Calculated properties

Calculations on a random distribution of interstitial oxygen in cobalt monoaluminide (CoAl) [Pm-3m] (11.8 for every 100 sites of the host lattice, starting from ferromagnetic order) with LDA on PBEsol geometries (remark: the interstitials may not be on their most stable site; not fully relaxed) yield a density of states at the Fermi level of 0.53 states/(eV atom).
With LDA on PBEsol geometries, we obtain for Ag randomly substituted for Al in aluminium (Al) [Fm-3m] (concentration of 2.9 per 100 host sites) a density of states at the Fermi level of 0.41 states/(eV atom).
Calculations on Cu randomly substituted for Rh in metallic rhodium (Rh) [Fm-3m] (concentration of 5.8 per 100 host sites) with PBEsol yield a density of states at the Fermi level of 1.3 states/(eV atom).
With RPBE on rescaled r²SCAN geometries, we obtain for an isolated [110] nanowire with a diameter of 1.14 nm, made of platinum dialuminide (PtAl2) [Fm-3m] (modeled as a periodic Al16Pt9 cell of 25 atoms) a density of states at the Fermi level of 0.628 states/(eV atom).